Calculated properties

## Hf2CoSi2 (space group C2/m, #12), (010)-oriented surface, 7.7 Å slab
EV93 results
density of states within about 0.2 eV of the Fermi energy: 0.791 states/eV per atom

## IrCo2Ni2Al5 (space group P4mm, #99), (110)-oriented surface, 4.1 Å slab
r2SCAN+rVV10 results
remark: doubtful
density of states within about 0.2 eV of the Fermi energy: 0.541 states/eV per atom

## Ti2Mo6Al (space group C2/m, #12), (100)-oriented surface, 12.1 Å slab
r2SCAN results
density of states within about 0.2 eV of the Fermi energy: 0.917 states/eV per atom

## IrRh2Ni2Al5 (space group R3m, #160), (11-20)-oriented surface, 8.3 Å slab
N12 results
density of states within about 0.2 eV of the Fermi energy: 0.449 states/eV per atom

## RuRh5Al6 (space group Immm), (001) surface, 12.6 Å film
optB88-vdW results
density of states within about 0.2 eV of the Fermi energy: 0.351 states/eV per atom

## Hf2C (space group R-3m), (11-20) surface, 4.9 Å film
PBEsol results
remark: doubtful: the average over energy may be far from the value at the Fermi level itself, and can even change the other way
density of states within about 0.2 eV of the Fermi energy: 0.914 states/eV per atom

## HoNiBi (space group F-43m), (110) surface, 4.5 Å film
PBEsol+SOC results
density of states within about 0.2 eV of the Fermi energy: 1.545 states/eV per atom
highest spin magnetic moment among all atomic sites: 3.409 μ_B
maximum absolute site-resolved orbital moment m_orb: 3.659 μ_B

## WMo2Ge6 (space group Fmmm, #69), (100)-oriented surface, 9.3 Å slab
v2-sregTM results
density of states within about 0.2 eV of the Fermi energy: 0.659 states/eV per atom

## TaNbW2 (space group P4/mmm, #123), (110)-oriented surface, 11.3 Å slab
PBEsol results
density of states within about 0.2 eV of the Fermi energy: 0.779 states/eV per atom

## LiC6 (space group P6/mmm, #191), (10-10)-oriented surface, 11.2 Å slab
LDA results
density of states within about 0.2 eV of the Fermi energy: 0.284 states/eV per atom

## Mg4Pt3 (space group R-3m, #166), (0001)-oriented surface, 21.2 Å slab
HSE06 results
remark: doubtful
density of states within about 0.2 eV of the Fermi energy: 0.298 states/eV per atom

## Ta2NbGe2 (space group P4/mbm, #127), (100)-oriented surface, 6.8 Å slab
PBEsol results
density of states within about 0.2 eV of the Fermi energy: 0.931 states/eV per atom

## Ca5Zn4Ga (space group P4/mmm, #123), (101)-oriented surface, 7.1 Å slab
HSE06 results
density of states within about 0.2 eV of the Fermi energy: 0.617 states/eV per atom

## Be2Re (space group P63/mmc), (10-10) surface, 11.3 Å film
PBEsol+SOC results
density of states within about 0.2 eV of the Fermi energy: 0.463 states/eV per atom

## TiPdNiAu (space group I-4m2, #119), (100)-oriented surface, 11.5 Å slab
MS-B86bl results
density of states within about 0.2 eV of the Fermi energy: 0.645 states/eV per atom

## WCo3 (space group Pmmn, #59), (100)-oriented surface, 6.1 Å slab
PBEsol results
density of states within about 0.2 eV of the Fermi energy: 0.974 states/eV per atom
spin polarization around the Fermi energy: -49.22 %
highest spin magnetic moment among all atomic sites: 0.974 μ_B